{"compound": "O vacancy decorated with 2 H atoms near the (001) interface of monoclinic HfO2 on amorphous SiO2", "system": "6.2 angstroms inside the SiO2 (amorphous) from interface 1", "method": "HISS", "remark": "one site in one model; the passivant doesn't stay bonded at the defect; includes a wider rearrangement of the stack; an unsure charge correction; the same calculation in HSE06 missed its lab check", "+4/0 transition energy with respect to the valence-band top of monoclinic HfO2 [eV]": 3.71}